[r2SCAN on r2SCAN+rVV10 geometries] (3OH + H₂O)/GaN(0001) with one adsorbate on each top-layer Ga, F atom (in F6Mo; bonded to Mo, and to Ga of the surface; one of 2 alike) of reacted MoF6 (turned into F6MoO (with O from the slab, on Ga)), 0.95 nm⁻² coverage (remark: the slab has an unscreened polarization field; the surface is metastable, as it has a lower form; other products may be lower): ground-state partial charge on F from Bader analysis = -0.75 e, Bader charge of F with the core hole (hole charge included) = -0.05 e, adsorbate Bader electron gain in the core-hole state (overstates charge transfer) = 0.19